DFT results

transition-state theory on ωB97M-V//r²SCAN+rVV10 gives tris(cyclopentadienyl)lanthanum adsorbed on a full inhibitor layer of butanethiol (bound by BuSH + OH* → C4H9S* + H2O; 3.3 per nm²), less one molecule per cell, on a-HfO2 with a surface OH coverage of 6.7 per nm² (1.19 nm² cell, gas at 10 Pa) (remark: not checked against measurements; one patch of a glass that a learned potential made; with estimated vibrations) a log10 of the equilibrium fractional coverage by the intact molecule, ignoring reactions (250 °C) of -0.1.